Computed values

| Compound | Case | Method | Remark | ΔE_vac relative to the adsorbate-free surface [eV] |
|---|---|---|---|---|
| OH-terminated m-HfO2(-111) (terminal OH: 2.3 nm⁻², bridging OH: 2.3 nm⁻²) | reacted SiBr4 (split into Br3Si (on Hf and O) and Br (on Hf)), at a coverage of 0.76/nm² | r²SCAN on r²SCAN+rVV10 geometries | other products may be lower | 0.76 |